Computed values

At the PBEsol+D3 level, orthorhombic SiS2 (+3.6% uniaxial strain along [100], other dimensions held) shows a theoretical E_gap of 2.57 eV.

At the GGA-PBEsol level, InAl2As3 (I-4m2, #119) (on the lattice of GaAl2As3) shows a theoretical E_gap of 1.22 eV.